Q: What does CCSD(T)//ωB97X-D3(BJ) give for the gas-phase dissociative ionization e⁻ + Nb(NH2)5 → Nb(NH2)4⁺ + NH2 + 2 e⁻ (remark: not checked against measurements)?
A: The thermochemical threshold energy at 0 K is 8.50 eV.

Task: estimate the r²SCAN+rVV10 result for the band of the antisymmetric deformation of CH3 bonded to N (the higher in wavenumber of 2 such; 3 modes per cell) at the reacting site after the step Si-H* + Hf(NEtMe)4 → Si-Hf(NEtMe)3* + HNEtMe on Si0.5Ge0.5(100)-(2×1) with the single dangling bond of every dimer atom passivated by H (cell area 1.2 nm²) (remark: not checked against measurements; one random arrangement of the alloy; the product may have lower forms).
Answer: infrared intensity (per cell, field normal to the surface) 7.5 km/mol

Task: estimate the r²SCAN+rVV10 on rescaled PBEsol geometries result for the [1-10] step on the (110) surface of elemental rhodium (space group Fm-3m) (single-layer height, without reconstruction) (remark: not checked against measurements; not converged with the slab's thickness or the k-mesh; run without spin, though a magnetic state lies lower; not resolved from the numerical error).
Answer: step-step repulsion coefficient A (in an energy per length of A/w² for terraces of width w) 96 meV Å

Task: estimate the RPBE on r²SCAN geometries result for Li replacing Pt in platinum dialuminide (space group Fm-3m) (remark: not checked against measurements).
Answer: solution energy (against bulk Li and bulk Pt) 3.39 eV

Task: estimate the BEEF-vdW on rev-vdW-DF2 geometries result for an ordered monolayer of the carboxylic acid C13H26O2 (R-COOH → RCOO* + H*, R = dodecyl, H* on a surface anion) on clean GaN(10-10) (areal density 2.43 nm⁻², 2-molecule supercell) (remark: not checked against measurements).
Answer: reaction energy per molecule (from the uncoated surface and the gas, negative if favourable) -3.85 eV

Q: What does LAK on r²SCAN geometries give for a Zn atom (bonded to 3 O; to 4 O without the defect; 1.87 Å from the defect) at an O vacancy (charge 0; the missing O was bonded to 4 Zn; nearest metals Zn at 1.6 Å, Zn at 1.8 Å, Zn at 1.9 Å, Zn at 2.1 Å and Zn at 3.5 Å) in amorphous In-Zn mixed oxide with a molar In-to-Zn ratio of 1:3 (remark: such values missed their lab check; a learned potential made the glass)?
A: The quadrupole coupling C_Q of ⁶⁷Zn is 16.2 MHz.

Q: What does LAK with a full core hole on r²SCAN geometries give for an O atom (neighbours In at 2.06 Å (which has 5 O), In at 2.07 Å (5 O), In at 2.15 Å (6 O)) in amorphous In-Ga-Zn oxide (In:Ga:Zn = 3:2:1) (defect-free, quenched sample 8, 1 eV broadening, energy scale calibrated to ZnO's measured peak) (remark: not checked against measurements; a learned potential made the glass)?
A: The peak cross-section of the O K-edge absorption (1st of 4 peaks) is 0.81 Mb, the peak cross-section of the O K-edge absorption (2nd of 4 peaks) is 0.78 Mb, the peak cross-section of the O K-edge absorption (3rd of 4 peaks) is 0.60 Mb and the peak cross-section of the O K-edge absorption (4th of 4 peaks) is 0.34 Mb.

Task: estimate the ωB97M-V//ωB97X-D3(BJ) result for the gas-phase dissociative electron attachment e⁻ + RhCp(vtms)(CO) → RhCp(vtms)⁻ (rearranged) + CO (vtms: vinyltrimethylsilane) (remark: not checked against measurements; far from the other functionals).
Answer: thermochemical threshold energy at 0 K 0.50 eV

Q: What does optB86b-vdW on r²SCAN geometries give for Cd migration by the vacancy mechanism in TiN (space group Fm-3m) (on N's site, paired with a vacancy of N) (remark: the same calculation in r2SCAN missed its lab check)?
A: The activation energy of diffusion at a fixed vacancy concentration is 3.22 eV.

Task: estimate the r²SCAN+rVV10 result for a surface Mo atom (bonded to 10 Mo, and to O of the adsorbate; 0.1 Å above the adsorbate-free surface's top heavy atom; one of 3 alike) beside intact adsorbed Si(nPr)(OMe)3 on bare Mo(110) slab (adsorption density 0.65 nm⁻²) (remark: at best metastable, as a reacted form is lower).
Answer: shortest bond length Mo-Mo 2.71 Å, longest bond length Mo-Mo 3.16 Å and bond length Mo-O (to the adsorbate) 2.34 Å

Task: estimate the r²SCAN+rVV10 result for the etch step (*Br)(*O)2ZnBr → the surface without it + ZnBr2(g) (ZnBr2 leaving; once the site has reacted with 2 HBr) on amorphous InGaZnO4 with no adsorbates or capping groups (at the Zn that starts bonded to O at 1.92, O at 2.03, Br at 2.33 and Br at 2.63 Å, whose 1.92 Å bond breaks, whose 2.03 Å bond breaks, 1.16 nm² cell) (remark: not checked against measurements; a higher saddle may lie on the way; it's only for a move to another site; one patch of a glass that a learned potential made; other bonds change too; the saddle covers only part of the step; the saddle may be that of another motion).
Answer: activation barrier 0.96 eV, reverse barrier (from the adsorbed products) 0.35 eV and overall barrier (largest rise from any state to a later one, desorption included) 2.26 eV

Task: estimate the ωB97M-V/SMD//B3LYP-D4 result for the Zr(OH)3-NHZr(OH)3 + H3PO4 reaction in water (Zr–N cleavage, cluster model of an oxidized Zr nitride surface) (3 additional explicit waters, etchant concentration 1 mol/L, via initial coordination of the entering group to the metal) (remark: this method missed its lab check; the metal has fewer neighbors than in many solids, so may react far more easily than its film; the metal may hold too few waters; ωB97M-V's barriers on metals are below measured ones; forms with a further bridge, which can be much lower, were left out).
Answer: gas-phase electronic part of the Gibbs energy barrier at 25 °C 53.1 kJ/mol, continuum solvation part of the Gibbs energy barrier at 25 °C 8.7 kJ/mol, zero-point part of the Gibbs energy barrier at 25 °C 0.1 kJ/mol, thermal enthalpy part of the Gibbs energy barrier at 25 °C -0.9 kJ/mol and entropic (-TΔS) part of the Gibbs energy barrier at 25 °C 1.9 kJ/mol

Task: estimate the optB88-vdW//rev-vdW-DF2 result for the Langmuir–Hinshelwood step Al(CH3)3Cl* + WO2Cl* → Al(CH3)2Cl* + WO2(CH3)Cl* on W(110) (remark: this method puts whole depositions too far uphill; a bond is so stretched that an adsorbate may be little more than its pieces).
Answer: reaction energy (each species adsorbed separately) 0.07 eV

Task: estimate the RPBE on r²SCAN geometries result for Y replacing Nb in niobium diboride (space group P6/mmm) (remark: not checked against measurements).
Answer: solution energy (against bulk Y and bulk Nb) 0.33 eV

Q: What does r²SCAN ΔSCF on r²SCAN+rVV10 geometries give for an F atom (in C5HF6O2; bonded to C; one of 6 alike) of reacted hexafluoroacetylacetone (enol) (split into C5HF6O2 (on Ti) and H (on O)) on clean (110) face of TiO2 in the rutile structure (adsorption density 0.87 nm⁻²) (remark: its lab check passed, but had no case like this; other products may be lower)?
A: The core-level F 1s binding energy (from the vacuum level of the adsorbate-free surface, calibrated to one measured line) is 693.64 eV.

Task: estimate the r²SCAN+rVV10 result for the etch step (*Si)2(*SiF)GeF → the surface without it + GeF2(g) (GeF2 leaving, with its neighbour's F; Ge in place of the reacting Si atom) on silicon (100)-(2×1) with a single fluorine on each dimer atom (1.18 nm² surface cell) (remark: the saddle covers only part of the step).
Answer: zero-point correction to the activation barrier -0.05 eV

Task: estimate the LDA result for C-substituted o-Hf0.5Zr0.5O2 (Pca2₁, polar) with C on 1.56% of anion sites and compensating vacancies on 1.56% of O sites (0 GPa, one Hf16Zr16CO62 quasirandom supercell, spatially uniform +P to −P switching, cross-plane oxygen motion through Pbcm) (remark: the same calculation in r2SCAN+rVV10 missed its lab check; real films switch at far lower fields).
Answer: intrinsic coercive field from the path's steepest slope (forward) 17.8 MV/cm and intrinsic coercive field from the path's steepest slope (backward) 18.5 MV/cm

Q: What does r²SCAN give for an H atom (neighbours Ga at 1.55 Å (which has 4 O), Ga at 2.14 Å (4 O); nearest O at 2.52 and 2.52 Å; H at 2.26 Å) at an O vacancy holding two H (charge 0; as two H on metals; the missing O was bonded to 1 In and 2 Ga; nearest metals Ga at 2.0 Å, Ga at 2.2 Å, In at 2.7 Å, In at 3.4 Å and In at 3.6 Å) in a-InGaZnO (In:Ga:Zn = 3:1:1) (remark: such values missed their lab check, which had only other elements; a learned potential made the glass)?
A: The quadrupole coupling C_Q of ²H is 0.086 MHz and the field-gradient asymmetry η is 0.11.

Q: What does r²SCAN+rVV10 give for a free-standing (100) film of 6 cation layers cut from polar orthorhombic (Pca21) ZrO2 (polar axis c, 1×2 cell, bare, doped with 1 Be for Zr and 1 O vacancy per 51 Å² cell, dopants in the second cation layer) (remark: not checked against measurements; the k-mesh can miss a band edge)?
A: The ionisation energy (face near the dopants) is 7.83 eV, the ionisation energy (far face) is 7.58 eV, the electron affinity (face near the dopants) is 3.82 eV, the electron affinity (far face) is 3.57 eV and the calculated band gap (counting any surface states) is 4.0 eV.

Q: What does rev-vdW-DF2 give for SiHCl3 adsorbed on Si-terminated MnP-type RhSi(011) (axes b < a < c) precovered with 3.8 CH2CHCH2 per nm² (1.58 nm² cell) (remark: this method missed its lab check on clean surfaces; the layer has a lower arrangement that the search missed; it binds differently on the clean surface)?
A: The change in adsorption energy from the clean surface (positive if weaker) is -0.02 eV.

Q: What does PBEsol on HSE06 geometries give for S replacing O in ordered Hf0.5Zr0.5O2 (space group Pc) (polar orthorhombic phase, Hf and Zr in alternate (001) planes, charge +1, spin 1/2, on the O site with 2 Hf and 1 Zr at a mean 2.11 Å, about C1 symmetry, nucleus: O with 2 Zr at 2.05 to 2.14 Å and 1 Hf at 2.14 Å, 3.02 Å from the atom with the most spin) (remark: this charge is never the stable one)?
A: The isotropic ¹⁷O hyperfine coupling a is -5.43 MHz, the axial ¹⁷O hyperfine coupling b (A∥ = a + 2b) is -3.16 MHz, the quadrupole coupling eQVzz/h of ¹⁷O is 1.87 MHz and the net spin on the atom (in its Voronoi cell) is 0.020 electrons.

Q: What does RPBE//rev-vdW-DF2 give for the reaction cyclo[C(CH3)(SiI)CHCHCHCH]* → (MeCp)* + SiI* on Si-terminated HfSi(210) (axes b < c < a)?
A: The activation barrier from the adsorbed reactant is 0.55 eV.

Task: estimate the DD-RSH-CAM result for In replacing Ta in ferroelectric lithium metatantalate (space group R3c).
Answer: distance from the In atom to its nearest neighbour, O (charge +2) 2.02 Å and displacement of the In atom from the lattice site (charge +2) 0.30 Å

Q: What does rev-vdW-DF2 give for the decomposition of SiH2Cl2* to SiH2Cl* + Cl* over silicon-terminated tetragonal WSi2(112) with preadsorbed oxygen (12.9 atoms/nm²) (surface cell area 1.24 nm²) (remark: this method missed its lab check on clean surfaces' barriers; the surface itself rearranges; the barrier may be too high, as the path starts above the reactants' lowest state; the layer rearranges into a higher form than its reference, and a lower one may exist; may include a further rebuilding of the surface)?
A: The activation barrier from the adsorbed reactant is 2.60 eV and the reverse activation barrier from the separately adsorbed products is 2.91 eV.

Task: estimate the PBE0-D3(BJ)//ωB97X-D3(BJ) result for the gas-phase dissociative ionization e⁻ + NbCl4(OiPr) → NbCl4 + OiPr⁺ (rearranged) + 2 e⁻ (remark: not checked against measurements).
Answer: thermochemical threshold energy at 0 K 8.93 eV

Q: What does HSE06 on r²SCAN+rVV10 geometries give for zinc blende GaN with Li on 8.33% of the cation sites and Ta on 8.33% of the cation sites (stress-free, one quasi-random Ga40Li4Ta4N48 cell) (remark: not checked against measurements)?
A: The energy relative to the wurtzite phase is -14.2 meV per formula unit.

Q: What does HSE give for a Ga vacancy near the interface of SiO2 on the polar faces of GaN (3.9 Å into the GaN from interface 2, the N face, (000-1), of GaN against SiO2, at a site bonded to 4 N, Fermi level at the VBM of GaN, against α-Ga) (remark: one site in one model; the defect moves or rebonds away from this site; not converged with the cell's size; an unsure charge correction; a hybrid's energy for a metal is a doubtful reference; not checked against measurements)?
A: The formation energy (charge +4) is 4.12 eV and the formation energy (charge +3) is 4.26 eV.

Q: What does HISS give for an O vacancy–Y complex (2 Y in place of 2 neighbouring Hf) near the interface between monoclinic HfO2(001) and amorphous SiO2 (0.2 Å from interface 1, on the monoclinic HfO2 side) (remark: one site in one model; the defect moves or rebonds away from this site; involves a charge at which the stack's own anions bond to each other; the same calculation in HSE06 missed its lab check)?
A: The transition level above valence band of monoclinic HfO2 (+2/0) is 1.13 eV.

Task: estimate the RPBE on rescaled r²SCAN geometries result for a freestanding (001) thin film (t = 1.14 nm) of tantalum monophosphide (space group I41md) (asymmetric slab of 8 atomic layers, ordered H adlayer (9 atoms/nm²) on the Ta-terminated top surface, 300 K, transport along the higher-conductivity in-plane <100> direction) (remark: not checked against measurements; for the clean film: functionals differ widely on its moments).
Answer: ratio to the clean film's ballistic conductance (along the same crystal direction) 0.943

Q: What does HSE06 on r²SCAN geometries give for a Zn atom (bonded to 4 O; 2.92 Å from the defect) at an O vacancy (charge 0; the missing O was bonded to 2 In and 1 Zn; nearest metals In at 1.7 Å, In at 1.9 Å, Zn at 2.0 Å, Zn at 2.9 Å and Ga at 3.6 Å) in amorphous In-Ga-Zn oxide (In:Ga:Zn = 2:1:2) (remark: such values missed their lab check; a learned potential made the glass)?
A: The quadrupole coupling C_Q of ⁶⁷Zn is 14.9 MHz.

Q: What does PBEsol at r²SCAN's lattice give for the Sc-F pair (Sc_Si–F_C) in 4H-carborundum (4H structure, charge state +2, defect point group C1)?
A: The bond length F-Si (the shortest at the defect) is 1.954 Å.

Q: What does rev-vdW-DF2 give for Ti(cyclo[CCHCHCHCH])(CH3)2Cp adsorbed on Si/Ti-terminated Ti5Si3(0001) (remark: the program warned about an electronic state; an adsorbate's ring lies on the surface, and has nearly left its metal)?
A: The net Bader charge on the adsorbate is -1.33 e, the work function change on adsorption (one adsorbate per 1.44 nm²) is -0.64 eV and the highest harmonic wavenumber of the adsorbate is 3161 cm-1.